Computed values

InGaZnO4 in a low-density amorphous state at 4.75 g/cm³, O atom (bonded to 1 In, 1 Ga and 1 Zn; 3.79 Å from the defect) at an O vacancy (charge 0; the missing O was bonded to 2 In, 1 Ga and 1 Zn; nearest metals Ga at 2.0 Å, Zn at 2.5 Å, In at 2.6 Å, In at 2.9 Å and Zn at 3.3 Å)
functional: HSE06 on r²SCAN geometries
remark: such values missed their lab check; a learned potential made the glass
C_Q(¹⁷O): 5.60 MHz